Computed values

| crystal | symmetry | system | method | result |
|---|---|---|---|---|
| SrSWO6 | P3 | - | DFT-PBEsol | energy of formation -2.12 eV per atom |
| Mg3Ga | Pm-3m | - | DFT (LDA) | density of states within about 0.2 eV of the Fermi level 0.380 states/eV per atom; mean Fermi velocity 10.34 10⁵ m/s |
| PdSn2 | Fm-3m | - | PET-OMAD-S (machine-learned potential) | bulk modulus 87 GPa |
| Na2MgSnSe4 | I-4 | - | DFT-r2SCAN | lattice constant a 6.801 Å; lattice constant c 10.18 Å; density 3.560 g/cm³; mean distance to the nearest neighbour 2.634 Å; shortest distance from Sn to its first shell of neighbours 2.536 Å; longest distance from Sn to its first shell of neighbours 2.536 Å |
| YHBrI | P63mc | - | DFT (LDA) | volume 22.6 Å³ per atom |
| ordered Ga0.5Al0.5N | R3m | - | DFT-r2SCAN | volume 10.9 Å³ per atom |
| VNi5 | F-43m | - | SevenNet-0 (machine-learned potential) | bulk modulus 172 GPa |
| Cd5S3Te2 | Imm2 | - | PET-OMat-S (machine-learned potential) | shear modulus (Hill average) 16.52 GPa; Young's modulus (Hill average) 44.04 GPa; Poisson's ratio (Hill average) 0.333; longitudinal speed of sound in a polycrystal 3.602 km/s; transverse speed of sound in a polycrystal 1.802 km/s; elastic Debye temperature 194.1 K |
| MgHg3Se4 | P-43m | - | DFT-PBEsol | shear modulus (Hill average) 13.99 GPa; Young's modulus (Hill average) 38.38 GPa; elastic constant C11 60.10 GPa; elastic constant C12 44.81 GPa; elastic constant C44 20.95 GPa; Poisson's ratio (Hill average) 0.372 |
| RbCdP | P4/nmm | - | DFT-PBEsol | elastic constant C13 15.35 GPa; elastic constant C33 35.51 GPa; elastic constant C44 12.86 GPa; Poisson's ratio (Hill average) 0.243; longitudinal speed of sound in a polycrystal 3.287 km/s; transverse speed of sound in a polycrystal 1.915 km/s |
| ordered Cd0.25Zn0.75Se | Amm2 | - | DFT-PBEsol | volume 25.0 Å³ per atom |
| stannite Cu2HgSnSe4 | I-42m | sheared by +4.5% between the [001] and [110] axes | DFT-r2SCAN | lowest optical phonon at the zone centre (negative if imaginary) 35.60 cm⁻¹ |
| LiZrCu4 | F-43m | - | BLYP | volume 14.7 Å³ per atom |
| Mg2HgZn2Se5 | R3m | - | PET-OMat-S (machine-learned potential) | energy of formation -0.80 eV per atom |
| ZrNiGe | Pnma | - | vdW-DF2 | computed band gap 0.00 eV |
| Na4OBrI | I4mm | - | MGGAC | mean electron mass 0.35 electron masses |